Crystal & Symmetry & Method & Result \\
\hline
lithium dihydrogen arsenate & Pna2$_1$ & r²SCAN & elastic stiffness constant C$_{11}$ 43.6 GPa; elastic stiffness constant C$_{12}$ 25.9 GPa; elastic stiffness constant C$_{13}$ 28.1 GPa; elastic stiffness constant C$_{22}$ 59.9 GPa; elastic stiffness constant C$_{23}$ 26.0 GPa; elastic stiffness constant C$_{33}$ 61.5 GPa \\
Cu$_2$Ni & Pnma & r²SCAN & plasma energy 4.64 eV; root-mean-square Fermi velocity 4.25 ×10⁵ m/s; ρλ 10.9 ×10⁻¹⁶ Ω m²; minimum plasma frequency 4.20 eV; Drude plasma energy (maximum over directions) 5.10 eV; product of bulk resistivity and mean free path (ρ$_{0λ}$) along the optimal axis 9.17 ×10⁻¹⁶ Ω m² \\